Simulation summary

When the step in which adsorbed CCHCH2CCCH2CH2CO and adsorbed O react to give adsorbed CCHCHCCCH2CH2CO and adsorbed OH on Ru(0001) is calculated with harmonic transition-state theory on optB88-vdW//rev-vdW-DF2 (remark: the same calculation in rev-vdW-DF2 missed its lab check on barriers), the log10 k_fwd (s⁻¹ per site, unit coverages) at 200 °C is -1.3, the log10 k_fwd (s⁻¹ per site, unit coverages) at 300 °C is 1.2, the log10 k_fwd (s⁻¹ per site, unit coverages) at 400 °C is 3.1 and the base-10 logarithm of the per-site reverse rate constant in s⁻¹ at 300 °C and unit coverages is 5.7.